Computed values

the gas-phase protolysis Ga(CH3)3 + CH3C(O)OH → Ga(CH3C(O)O)(CH3)2 + CH4 by ωB97M-V//ωB97X-D3(BJ) -> Eckart transmission coefficient for the highest-energy transition state at 100 °C 1, Eckart transmission coefficient for the highest-energy transition state at 200 °C 1, Eckart transmission coefficient for the highest-energy transition state at 300 °C 1, Eckart transmission coefficient for the highest-energy transition state at 400 °C 1
gaseous Se(SH)2, name: bis(sulfanyl)selenium by G0W0@ωB97X-D3(BJ)//ωB97X-D3(BJ) (remark: not checked against measurements) -> IE of occupied level 8, numbered from the top with degenerate levels merged 20.1 eV, IE of occupied level 9, numbered from the top with degenerate levels merged 23.0 eV, IE of occupied level 10, numbered from the top with degenerate levels merged 24.9 eV